Computed values

compound  space group  functional  result
HfTiIn  P4/nmm, No. 129  PBEsol  volume 20.7 A^3/atom
LaMn2AlGaB  P4mm, No. 99  MS-PBEl  DOS near E_F (about ±0.2 eV) 0.545 states/eV per atom; spin polarization P close to the Fermi level -25.79 %; largest single-site spin moment (m_max) 1.854 μB